Simulation summary

Formula	Symmetry	Case	Theory	Remark	Result
m-phase HfO2 with P21/c symmetry	-	no applied stress or strain	r2SCAN+rVV10	-	mean Hf charge state from Bader partitioning, positive for electron loss 2.72 e; mean O charge state from Bader partitioning, positive for electron loss -1.36 e
6-atom Re cluster on the bare α-Al2O3(0001) surface	-	no reaction with the surface	DFT (PBEsol)	the same calculation in r2SCAN+rVV10 missed its lab check; the flat form isn't level	energy of the heaped or upright form less the flat-lying form 0.40 eV
low-density amorphous InGaZnO4 (4.75 g/cm³)	-	O atom (bonded to 2 In and 1 Zn; 3.32 Å from the defect) at interstitial H (charge -1; as H on metal; nearest metals In at 1.8 Å, Ga at 2.7 Å, Zn at 2.8 Å, Ga at 3.1 Å and In at 3.3 Å)	r2SCAN meta-GGA	such values missed their lab check; a learned potential made the glass; usually not the lowest form at this charge; the sign means little, as η is near 1	¹⁷O NMR quadrupolar coupling parameter C_Q 5.72 MHz; η (EFG) 0.96
(323) twin boundary in C11b WSi2	-	-	LAK + Landauer transport	the same calculation in r2SCAN missed its lab check on pure metals' clean boundaries; sensitive to the cell, as the crystal has few channels	area-specific resistance 17.2 fΩ m²; mean probability of electron backscattering at the interface 70.3 %; ballistic Landauer conductance per unit area 0.04080 ×10¹⁵ S/m²
CCCHCO adsorbate on Cu(111)	-	-	rev-vdW-DF2	-	net adsorbate charge (Bader partitioning of the electron density) -1.14 e; work-function difference between the surface with and without the adsorbate, one adsorbate per 0.9 nm² 0.04 eV; highest harmonic wavenumber of the adsorbate 3032 1/cm
gas-phase SnF(NH2)2 fragmenting into Sn(NH2)2 and atomic fluorine	-	-	PBE0-D3(BJ)//ωB97X-D3(BJ)	not checked against measurements	bond strength (BDE, 0 K) 3.15 eV
amorphous In-Ga-Zn-O (In:Ga:Zn = 3:2:1)	-	Ga atom (neighbours O at 1.82, 1.85 and 1.87 Å; nearest metal In at 3.01 Å; 1.54 Å from the defect) with the most spin in its sphere at an O vacancy (charge +1; the missing O was bonded to 3 In and 1 Ga; nearest metals Ga at 1.5 Å, In at 1.9 Å, In at 2.3 Å, In at 2.9 Å and Ga at 3.7 Å)	HSE06 on r2SCAN geometries	not checked against measurements; a learned potential made the glass; this method's Ga and In couplings were 30 to 70% too small in two measured radicals; the isotropic part lacks core polarization; this form is never the stable one in HSE06	a_iso for ⁶⁹Ga 907 MHz; ⁶⁹Ga principal hyperfine coupling (smallest in magnitude) 850 MHz; gallium-69 principal hyperfine parameter A of intermediate magnitude 854 MHz; ⁶⁹Ga hyperfine coupling Azz (largest-magnitude principal value) 1017 MHz
gas-phase reaction Ti(SiH3)(OMe)3 → Ti(OMe)3 + SiH3	-	-	a collision-limit estimate on PBE0-D3(BJ)	not checked against measurements	log₁₀ of the upper-bound high-pressure-limit rate coefficient in s⁻¹ at 200 °C -1.6; log₁₀ of the upper-bound high-pressure-limit rate coefficient in s⁻¹ at 300 °C 2.2; log₁₀ of the upper-bound high-pressure-limit rate coefficient in s⁻¹ at 400 °C 4.8
4H-SiC (space group P6₃mc) with 0.781% of the Si atoms replaced by B (3.8×10²⁰ cm⁻³)	-	neutral dopants periodically arranged on hexagonal sites (4 C neighbors, symmetry 3m), undoped lattice constants from r2SCAN, SOC omitted	TASK on r2SCAN geometries	not checked against measurements; another form is close in energy, and other methods may prefer it	doped-to-undoped band velocity ratio at the Fermi surface, corrected for supercell band folding 1.02; Fermi-surface spectral weight of the unfolded band 73 %; fraction of the band's weight on boron at the Fermi surface 1.3 %; site-projected band weight at the Fermi surface (replaced atom, before doping) 0.2 %
gaseous VO2F	-	name: fluorodioxovanadium	r2SCAN-D4//ωB97X-D3(BJ)	not checked against measurements; the double hybrid and the other functionals disagree	vertical ionization energy 11.59 eV; adiabatic ionization energy 11.11 eV; vertical detachment energy (VDE) of the anion 2.88 eV
ZrCl4 adsorption complex on clean Pt(111)	-	molecularly adsorbed at 0.94 per nm²	rev-vdW-DF2	the same calculation in r2SCAN+rVV10 missed its lab check	adsorption energy E_ads (negative = exothermic) -1.66 eV
BHOC(CF3)(CHC(CF3)(O)) adsorbed on the Ir (211) facet	-	-	rev-vdW-DF2	-	d_max(C-C) within the adsorbate 1.53 Å; longest C-F bond length in the adsorbate 1.37 Å
gas-phase reaction YPhCl2 → YCl2 + Ph	-	-	r2SCAN-D4//PBE0-D3(BJ)	not checked against measurements	enthalpy of bond dissociation at 298 K 314.5 kJ/mol
gaseous MnI3	-	name: manganese triiodide	B2GP-PLYP-D3(BJ)//ωB97X-D3(BJ)	not checked against measurements; probably a little low, as the bonds to iodine come out too short	vertical EA 3.31 eV
gaseous Ge(SiMe3)Cl3⁻	-	doublet, anion of: trichloro(trimethylsilyl)germane	ωB97X-D3(BJ)	-	minimum Cl atomic spin population (Hirshfeld) 0.07; maximum Hirshfeld spin population on a single Cl atom 0.17
wurtzite-type AlN with beryllium substituted on 16.7% and hafnium on 16.7% of the cation sites	-	stress-free, one Al32Be8Hf8N48 SQS, homogeneous ferroelectric reversal along the path through the layered-hexagonal nonpolar reference	r2SCAN+rVV10	this method missed its lab check; real films switch at far lower fields	intrinsic switching field from the maximum slope of the energy path, forward 18.6 MV/cm; backward-switching intrinsic Ec, from the steepest gradient of the energy–polarization path 18.0 MV/cm
protolytic elimination of HCl from RhCl(PF3)2 + CH3OH to form Rh(CH3O)(PF3)2 in the gas phase	-	-	ωB97M-V//ωB97X-D3(BJ)	this method missed its lab check on transition metals' reaction enthalpies	ΔHr(T = 298 K) 63.0 kJ/mol; ΔGr at 1 bar and 100 °C 74.8 kJ/mol; ΔGr at 1 bar and 200 °C 77.8 kJ/mol; ΔGr at 1 bar and 300 °C 80.5 kJ/mol; ΔGr at 1 bar and 400 °C 83.2 kJ/mol
zinc-blende InP	-	germanium at an interstitial site, ground-state configuration along the migration path	r2SCAN meta-GGA	this method missed its lab check	relaxation volume in charge state +2 with the Fermi level at the valence band maximum 24.8 Å³; relaxation volume (charge state +2, electron reservoir at the CBM) 52.2 Å³
gas-phase reaction Ti(nBu)(NMe2)3 → TiH(NMe2)3 + C4H8	-	C4H8: 1-butene	ωB97M-V//PBE0-D3(BJ)	not checked against measurements	298 K reaction enthalpy 111.6 kJ/mol; Gibbs free energy of reaction at 298 K and 1 bar 60 kJ/mol; Gibbs free energy of reaction at 500 K and 1 bar 22 kJ/mol; Gibbs free energy of reaction at 700 K and 1 bar -15 kJ/mol
a-Si3N4 surface (4.3 NH2 nm⁻², 4.3 NH nm⁻²)	-	band of the symmetric N-H stretch of hydrogen-bonded NH2 bonded to Si (mixed with the antisymmetric N-H stretch of weakly hydrogen-bonded NH2 bonded to Si; one mode per cell), 1.2 nm² surface cell	r2SCAN+rVV10	one small patch, and a learned potential made the glass	average bond length for the stretching mode 1.008 Å; Cartesian harmonic force constant k coupling the two atoms along their bond 42.8 eV/Å²; fraction of the band's vibrational character from the assigned motion 68 %; H···N hydrogen-bond length 2.13 Å
gas-phase dissociative electron attachment e⁻ + SiH2(SiMe3) → SiH2⁻ + SiMe3	-	-	r2SCAN-D4//ωB97X-D3(BJ)	not checked against measurements	0 K thermochemical threshold energy 1.38 eV
single F-for-O substitution in an amorphous oxide with cation composition In:Ga:Zn = 1:3:2	-	fourfold O site in the pristine host, with Ga at 1.82 Å and Zn at 1.99, 2.00 and 2.02 Å	HISS	a learned potential made the glass; not checked against measurements; one site in one model	trap depth Ec − Et (+1/-1) -0.17 eV
the aqueous cleavage of the Hf-O bond of Hf(OH)3-OHf(OH)3 (a cluster model of HfO2) by acid hydrolysis with H3O⁺	-	1 further explicit water, etchant at 1 mol/L, hydrolysis	r2SCAN-D4/SMD//B3LYP-D4	this method missed its lab check; the metal has fewer neighbors than in many solids, so may react far more easily than its film; the metal may hold too few waters; with so few waters the separated reactants lie too high, so the etchant seems too reactive; ωB97M-V's barriers on metals are below measured ones; forms with a further bridge, which can be much lower, were left out	Gibbs free energy barrier at 25 °C (largest rise from the reactants or any preceding minimum) 56.0 kJ/mol; log10 of the per-bond transition state theory rate in s⁻¹ at 25 °C in 1 M etchant 3.0
rutile SnO2	No. 136	scandium replacing tin, [defect] = 1×10²⁰ cm⁻³, q = -1, ignoring scattering from mobile carriers	PBEsol (partly with r2SCAN force constants) + T-matrix and Boltzmann transport	the same calculation in r2SCAN missed its lab check on dopants that give free carriers; the defect's scattering is probably a little low	κL (⊥ c, 300 K) 30.2 W m-1 K-1; lattice thermal conductivity along the c axis at 300 K 42.9 W m-1 K-1